{"formula": "tetragonal PrAgOSe", "sg": "P4/nmm", "xc": "r²SCAN", "first-neighbor distance r(Pr–O) [angstrom]": 2.37, "first-neighbor distance r(Ag–Se) [angstrom]": 2.78}
{"formula": "trigonal Cs2PuF6", "sg": "P-3m1", "xc": "r²SCAN+U", "first-neighbor distance r(Pu–F) [angstrom]": 2.16, "first-neighbor distance r(Cs–F) [angstrom]": 3.06}
{"formula": "tetragonal Mg5Rh4Bi", "sg": "P4/mmm", "xc": "r²SCAN", "first-neighbor distance r(Mg–Rh) [angstrom]": 2.64, "distance between nearest bismuth atoms [angstrom]": 3.18}
{"formula": "Fe9Ti7O24", "sg": "P1", "xc": "r²SCAN+U", "first-neighbor distance r(Ti–O) [angstrom]": 1.85, "first-neighbor distance r(Fe–O) [angstrom]": 1.90}
{"formula": "rhombohedral Na4GaCr3O8", "sg": "R-3m", "xc": "r²SCAN+U", "first-neighbor distance r(Ga–O) [angstrom]": 2.01, "first-neighbor distance r(Cr–O) [angstrom]": 2.02, "first-neighbor distance r(Na–O) [angstrom]": 2.35}
{"formula": "tetragonal ScRuPtSn", "sg": "I-4m2", "xc": "r²SCAN", "first-neighbor distance r(Ru–Sn) [angstrom]": 2.81, "first-neighbor distance r(Sc–Pt) [angstrom]": 2.81, "first-neighbor distance r(Sc–Ru) [angstrom]": 2.81}
{"formula": "MnAu2Zn2", "sg": "C2/m", "xc": "r²SCAN", "distance between nearest zinc atoms [angstrom]": 2.65, "first-neighbor distance r(Au–Zn) [angstrom]": 2.68, "first-neighbor distance r(Mn–Au) [angstrom]": 2.74}
{"formula": "orthorhombic CrRh2Ir", "sg": "Ama2", "xc": "r²SCAN", "first-neighbor distance r(Cr–Ir) [angstrom]": 2.65, "first-neighbor distance r(Cr–Rh) [angstrom]": 2.65}
{"formula": "triclinic C16H12O9", "sg": "P-1", "xc": "r²SCAN+rVV10", "first-neighbor distance r(H–O) [angstrom]": 0.98, "first-neighbor distance r(C–H) [angstrom]": 1.08, "first-neighbor distance r(C–O) [angstrom]": 1.22, "distance between nearest carbon atoms [angstrom]": 1.38}
{"formula": "orthorhombic Ca3Sn2S7", "sg": "Pbam", "xc": "r²SCAN", "first-neighbor distance r(Sn–S) [angstrom]": 2.39, "first-neighbor distance r(Ca–S) [angstrom]": 2.89}
{"formula": "triclinic Mn8O13F3", "sg": "P1", "xc": "r²SCAN+U", "first-neighbor distance r(Mn–O) [angstrom]": 1.82, "first-neighbor distance r(Mn–F) [angstrom]": 1.94}
{"formula": "hexagonal Cs2ZrGe3O9", "sg": "P63/m", "xc": "r²SCAN", "first-neighbor distance r(Ge–O) [angstrom]": 1.72, "first-neighbor distance r(Zr–O) [angstrom]": 2.09, "first-neighbor distance r(Cs–O) [angstrom]": 3.14}
{"formula": "BaScPt2Ga2", "sg": "P-3m1", "xc": "r²SCAN", "first-neighbor distance r(Pt–Ga) [angstrom]": 2.56, "first-neighbor distance r(Sc–Pt) [angstrom]": 2.91, "first-neighbor distance r(Ba–Ga) [angstrom]": 3.55}
{"formula": "tetragonal BaMg11", "sg": "I41/amd", "xc": "r²SCAN", "distance between nearest magnesium atoms [angstrom]": 3.03, "first-neighbor distance r(Ba–Mg) [angstrom]": 3.89}
{"formula": "rhombohedral Rb2K2ZnBi2", "sg": "R-3m", "xc": "r²SCAN+rVV10", "first-neighbor distance r(Zn–Bi) [angstrom]": 2.55, "first-neighbor distance r(K–Bi) [angstrom]": 3.52, "first-neighbor distance r(Rb–Zn) [angstrom]": 3.77}
{"formula": "BaC2O4", "sg": "P-1", "xc": "r²SCAN", "first-neighbor distance r(C–O) [angstrom]": 1.25, "first-neighbor distance r(Ba–O) [angstrom]": 2.74}